Calculated properties

r2SCAN+rVV10 gives trigonal ZrTeS (P3m1, trigonal) a density of 5.15 g/cm³, an energy above competing phases of 7 meV/atom, a cohesive energy of 5.27 eV/atom and a states at Fermi level of 0.04 per eV per atom.
r2SCAN meta-GGA predicts that Ca2Ni12As7 (P-6) has a density of 7.60 g/cm³, an energy above competing phases of 9 meV/atom, a cohesive energy of 4.30 eV/atom and a states at Fermi level of 0.71 per eV per atom.